First-principles data

amorphous InGaZnO4 (cooled at 3 K/ps), In atom (with a share of the trapped electrons; neighbours O at 2.09, 2.09 and 2.15 Å; nearest metal Ga at 2.62 Å; 3.93 Å from the defect) at interstitial H (charge -1; as a hydroxyl; nearest metals Ga at 2.2 Å, In at 2.5 Å, Zn at 2.6 Å, Ga at 2.7 Å and Ga at 2.8 Å) by HSE06 ΔSCF on r2SCAN geometries (remark: not checked against measurements; a learned potential made the glass; it may ionize in a larger cell; metals trap two of the electrons, and in HSE06 such forms are almost never as stable as charge +1; includes a lasting rearrangement of the glass; without the cell's charged background, about 0.2 eV higher per unit of positive charge) => In 3d chemical shift in binding energy, referenced to the average of all In sites in the defect-free film -0.78 eV
amorphous mixed oxide of indium, gallium and zinc in the atomic proportions 10:1:1, In atom (neighbours O at 2.00, 2.06, 2.11 and 2.23 Å; nearest metal In at 3.28 Å; 2.29 Å from the defect) at an O vacancy (charge +2; the missing O was bonded to 4 In; nearest metals In at 2.1 Å, In at 2.3 Å, In at 2.7 Å, In at 2.9 Å and In at 3.2 Å) by HSE06 ΔSCF on r2SCAN geometries (remark: not checked against measurements; a learned potential made the glass; without the cell's charged background, about 0.2 eV higher per unit of positive charge) => In 3d chemical shift in binding energy, referenced to the average of all In sites in the defect-free film 0.66 eV
amorphous mixed oxide of indium, gallium and zinc in the atomic proportions 2:2:1, In atom (neighbours O at 2.08, 2.18, 2.19 and 2.22 Å; H at 1.76 Å; nearest metal In at 3.30 Å; 1.76 Å from the defect) at interstitial H (charge -1; as H on metal; nearest metals In at 1.8 Å, In at 2.0 Å, Ga at 2.8 Å, In at 3.1 Å and Zn at 3.2 Å) by r2SCAN ΔSCF (remark: not checked against measurements; a learned potential made the glass; usually not the lowest form at this charge; without the cell's charged background, about 0.2 eV higher per unit of positive charge) => In 3d chemical shift in binding energy, referenced to the average of all In sites in the defect-free film 0.03 eV
amorphous mixed oxide of indium, gallium and zinc in the atomic proportions 4:2:3, In atom (neighbours O at 2.19, 2.19, 2.20, 2.23 and 2.24 Å; H at 1.83 Å; nearest metal Ga at 2.95 Å; 1.83 Å from the defect) at an O vacancy holding one H (charge -1; as H on metal; the missing O was bonded to 3 In; nearest metals In at 1.4 Å, In at 2.1 Å, In at 2.3 Å, Zn at 2.9 Å and Zn at 3.3 Å) by LAK ΔSCF on r2SCAN geometries (remark: not checked against measurements; a learned potential made the glass; it may ionize in a larger cell; metals trap two of the electrons, and in HSE06 such forms are almost never as stable as charge +1; without the cell's charged background, about 0.2 eV higher per unit of positive charge) => In 3d chemical shift in binding energy, referenced to the average of all In sites in the defect-free film -0.29 eV
amorphous mixed oxide of indium, gallium and zinc in the atomic proportions 5:1:3, In atom (with a share of the trapped electrons; neighbours O at 2.12, 2.21, 2.22, 2.23 and 2.23 Å; nearest metal Zn at 2.91 Å; 2.06 Å from the defect) at an O vacancy (charge 0; the missing O was bonded to 2 In and 1 Zn; nearest metals In at 1.4 Å, In at 2.1 Å, Zn at 2.2 Å, In at 3.2 Å and Zn at 3.3 Å) by r2SCAN ΔSCF (remark: not checked against measurements; a learned potential made the glass) => In 3d chemical shift in binding energy, referenced to the average of all In sites in the defect-free film -0.25 eV
zinc-blende InP (F-43m), vacancy of P next to interstitial H, charge 0, atom: In with 1 H at 2.01 Å and 3 P at 2.53 to 2.60 Å, 2.0 Å from the defect by PBEsol ΔSCF on r2SCAN geometries (remark: such values missed their lab check, which had only other elements; one k-point can split like atoms by about 0.3 eV) => In 3d binding energy shift with respect to the pristine bulk 0.24 eV
wurtzite GaN (P63mc), In on Ga's site next to a vacancy of N, charge +1, atom: In with 3 N at 2.15 to 2.16 Å, part of the defect by HSE06 ΔSCF on r2SCAN geometries (remark: such values missed their lab check, which had only other elements) => In 3d BE shift referenced to the indium-on-gallium defect with charge 0 0.57 eV
In₂O₃ (amorphous), In atom (neighbours O at 2.05, 2.14, 2.15, 2.35 and 2.55 Å; H at 1.84 Å; nearest metal In at 3.18 Å; 1.84 Å from the defect) at interstitial H (charge -1; as H on metal; nearest metals In at 1.8 Å, In at 2.0 Å, In at 2.8 Å, In at 3.2 Å and In at 3.3 Å) by r2SCAN ΔSCF (remark: not checked against measurements; a learned potential made the glass; usually not the lowest form at this charge; without the cell's charged background, about 0.2 eV higher per unit of positive charge) => In 3d chemical shift in binding energy, referenced to the average of all In sites in the defect-free film -0.01 eV
amorphous In-Ga-O with In:Ga = 1:1, In atom (with a share of the trapped electrons; neighbours O at 2.08, 2.10 and 2.10 Å; nearest metal In at 2.83 Å; 3.16 Å from the defect) at an O vacancy holding one H (charge -1; as H on metal; the missing O was bonded to 2 In and 1 Ga; nearest metals Ga at 1.7 Å, In at 2.3 Å, In at 2.4 Å, Ga at 3.1 Å and In at 3.2 Å) by r2SCAN ΔSCF (remark: not checked against measurements; a learned potential made the glass; metals trap two of the electrons, and in HSE06 such forms are almost never as stable as charge +1; without the cell's charged background, about 0.2 eV higher per unit of positive charge) => In 3d chemical shift in binding energy, referenced to the average of all In sites in the defect-free film -0.31 eV
amorphous mixed oxide of indium, gallium and zinc in the atomic proportions 4:1:1, In atom (neighbours O at 2.09, 2.10, 2.12, 2.16 and 2.22 Å; nearest metal Zn at 3.12 Å; 2.29 Å from the defect) at an O vacancy (charge +2; the missing O was bonded to 4 In; nearest metals In at 2.3 Å, In at 2.3 Å, In at 2.5 Å, In at 2.6 Å and Ga at 3.7 Å) by r2SCAN ΔSCF (remark: not checked against measurements; a learned potential made the glass; without the cell's charged background, about 0.2 eV higher per unit of positive charge) => In 3d chemical shift in binding energy, referenced to the average of all In sites in the defect-free film 0.43 eV
amorphous In-Ga-Zn oxide (In:Ga:Zn = 3:1:2), In atom (neighbours O at 2.04, 2.10, 2.12 and 2.23 Å; H at 1.77 Å; nearest metal Zn at 2.99 Å; 1.77 Å from the defect) at an O vacancy holding one H (charge +1; as H on metal; the missing O was bonded to 4 In; nearest metals In at 2.0 Å, In at 2.3 Å, In at 2.4 Å, In at 2.4 Å and In at 3.4 Å) by LAK ΔSCF on r2SCAN geometries (remark: not checked against measurements; a learned potential made the glass; the structure isn't a minimum in HSE06; includes a lasting rearrangement of the glass; without the cell's charged background, about 0.2 eV higher per unit of positive charge) => In 3d chemical shift in binding energy, referenced to the average of all In sites in the defect-free film 0.11 eV
bilayer of a-Al₂O₃ on top of a-InGa₃Zn₂O₈, In atom (bonded to 6 O at 2.13 to 2.30 Å; 1.2 Å into the amorphous InGa3Zn2O8 from the interface) in a stack by HSE06 ΔSCF (remark: atoms' shifts narrowly missed their lab check; one small model of the interface) => In 3d BE shift (reference: mean peak position inside the amorphous InGa₃Zn₂O₈ film) -0.17 eV
amorphous mixed oxide of indium, gallium and zinc in the atomic proportions 2:1:2, In atom (neighbours O at 2.09, 2.17, 2.18, 2.21, 2.34 and 2.54 Å; nearest metal Zn at 3.07 Å; 3.59 Å from the defect) at an O vacancy (charge +2; the missing O was bonded to 2 In and 2 Zn; nearest metals In at 2.4 Å, Zn at 2.7 Å, In at 2.8 Å, Zn at 3.2 Å and In at 3.6 Å) by HSE06 ΔSCF on r2SCAN geometries (remark: not checked against measurements; a learned potential made the glass; includes a lasting rearrangement of the glass; without the cell's charged background, about 0.2 eV higher per unit of positive charge) => In 3d chemical shift in binding energy, referenced to the average of all In sites in the defect-free film 0.32 eV
amorphous In-Zn-O with In:Zn = 5:1, In atom (neighbours O at 2.07, 2.10, 2.11, 2.23 and 2.36 Å; nearest metal In at 3.10 Å; 1.95 Å from the defect) at an O vacancy (charge +2; the missing O was bonded to 2 In and 1 Zn; nearest metals In at 1.9 Å, Zn at 2.0 Å, In at 2.2 Å, In at 3.0 Å and In at 3.2 Å) by LAK ΔSCF on r2SCAN geometries (remark: not checked against measurements; a learned potential made the glass; the structure isn't a minimum in HSE06; without the cell's charged background, about 0.2 eV higher per unit of positive charge) => In 3d chemical shift in binding energy, referenced to the average of all In sites in the defect-free film 0.24 eV
amorphous In-Zn-O with In:Zn = 1:1, In atom (neighbours O at 2.07, 2.09, 2.10 and 2.23 Å; H at 1.95 Å; nearest metal In at 3.11 Å; 1.95 Å from the defect) at interstitial H (charge -1; as H on metal; nearest metals In at 2.0 Å, In at 2.0 Å, Zn at 2.8 Å, In at 2.9 Å and In at 3.8 Å) by LAK ΔSCF on r2SCAN geometries (remark: not checked against measurements; a learned potential made the glass; usually not the lowest form at this charge; without the cell's charged background, about 0.2 eV higher per unit of positive charge) => In 3d chemical shift in binding energy, referenced to the average of all In sites in the defect-free film -0.08 eV
amorphous mixed oxide of indium, gallium and zinc in the atomic proportions 3:1:1, In atom (neighbours O at 2.06, 2.16 and 2.20 Å; H at 1.70 Å; nearest metal Zn at 3.02 Å; 1.7 Å from the defect) at an O vacancy holding two H (charge 0; as two H on metals; the missing O was bonded to 3 In and 1 Ga; nearest metals Ga at 1.8 Å, In at 2.3 Å, In at 2.7 Å, In at 2.7 Å and In at 3.4 Å) by HSE06 ΔSCF on r2SCAN geometries (remark: not checked against measurements; a learned potential made the glass) => In 3d chemical shift in binding energy, referenced to the average of all In sites in the defect-free film -0.10 eV
amorphous In-Ga-O with In:Ga = 3:1, In atom (with a share of the trapped electrons; neighbours O at 2.09, 2.26, 2.29 and 2.35 Å; nearest metal Ga at 2.75 Å; 3.53 Å from the defect) at interstitial H (charge -1; as a hydroxyl; nearest metals In at 2.6 Å, Ga at 2.8 Å, Ga at 2.8 Å, In at 2.9 Å and Ga at 3.0 Å) by r2SCAN ΔSCF (remark: not checked against measurements; a learned potential made the glass; it may ionize in a larger cell; metals trap two of the electrons, and in HSE06 such forms are almost never as stable as charge +1; without the cell's charged background, about 0.2 eV higher per unit of positive charge) => In 3d chemical shift in binding energy, referenced to the average of all In sites in the defect-free film -0.60 eV
amorphous mixed oxide of indium, gallium and zinc in the atomic proportions 2:1:1, In atom (with a share of the trapped electrons; neighbours O at 2.17 and 2.23 Å; nearest metal Ga at 3.01 Å; 3.64 Å from the defect) at an O vacancy holding one H (charge -1; as H on metal; the missing O was bonded to 1 In and 2 Ga; nearest metals Ga at 1.8 Å, In at 2.1 Å, Ga at 2.7 Å, In at 3.2 Å and Zn at 3.3 Å) by LAK ΔSCF on r2SCAN geometries (remark: not checked against measurements; a learned potential made the glass; it may ionize in a larger cell; metals trap two of the electrons, and in HSE06 such forms are almost never as stable as charge +1; includes a lasting rearrangement of the glass; without the cell's charged background, about 0.2 eV higher per unit of positive charge) => In 3d chemical shift in binding energy, referenced to the average of all In sites in the defect-free film -0.81 eV